HSE12+SOC predicts that NaAgBaSe2 (Cmme, No. 67) has an average electron effective mass of 0.19 m_0.
r2SCAN+D3(BJ) gives Al7P5Sb2 (R3m, No. 160) an average electron effective mass of 0.34 m_0.
GFN1-xTB (tight binding) gives SnSi5C6 (P-4m2, No. 115) an average electron effective mass of 0.44 m_0.
r2SCAN predicts that Sn2AgScSe4 (P-1, No. 2) (ordered P-1 structure) has an average electron effective mass of 0.55 m_0.
PBEsol predicts that HgZnSSe (P3m1, No. 156) (remark: doubtful: the gap is so narrow that the bands may be inverted) has an average electron effective mass of 0.03 m_0.
rev-vdW-DF2 gives H3CdSI3 (P1, No. 1) an average electron effective mass of 0.26 m_0.
rVV10 gives C8H4Cl2N2 (C2/c) (at 2 GPa) an average electron effective mass of 2.89 m_0.
r2SCAN predicts that Sc2Sr2O5 (P4/mmm, No. 123) has an average electron effective mass of 0.76 m_0.